Simulation summary

At the mBEEF level, ZrIr2In in I4/mmm shows a density of states within about 0.4 eV of the Fermi level of 0.245 states/eV per atom.

At the r2SCAN level, the O_{N} defect (next to 3 Zr) in Zr3Si3N8 in R3 (1 in 16) shows a theoretical widest gap near the Fermi level of 2.869 eV and a theoretical gap between filled and empty levels of 0.000 eV.

At the r2SCAN+rVV10 level, the V_{Se}× defect in W2SSeTe2 in P3m1 (24-atom cell, from the pure elements) shows a formation energy of 3.79 eV.

According to TM, the (010) surface of La2Cu2O5 in Pbam (10.4 Å film) (remark: doubtful: it includes the strain energy of another functional's geometry) has a surface energy of 0.86 J/m².

According to PBEsol, Pd12AlCd3 in Im-3m has a formation energy of -0.32 eV per atom.

At the r2SCAN level, the (001) surface of ZrIn2 in I41/amd (20.3 Å film) shows a density of states within about 0.2 eV of the Fermi level of 0.363 states/eV per atom.

According to BLYP, the Ti_{Cr} defect in PdCr2Te4 in I41/amd (1 in 8) has a density of states within about 0.4 eV of the Fermi level of 0.503 states/eV per atom, a spin polarisation near the Fermi level of 16.07 %, a net spin moment of the cell of 18.56 μB and a largest spin moment on one atom of 3.090 μB.

At the PBEsol level, the Cl_{N} defect (site 4 of 4) in Hf5TiN6 in P2/m (1 in 12) shows a density of states within about 0.4 eV of the Fermi level of 0.341 states/eV per atom.